CsK<sub>2</sub>In<sub>3</sub>F<sub>12</sub> (R-3m); r2SCAN; mean Cs Bader volume 32.4 Å^3; mean K Bader volume 22.4 Å^3; mean In Bader volume 11.2 Å^3; mean F Bader volume 17.4 Å^3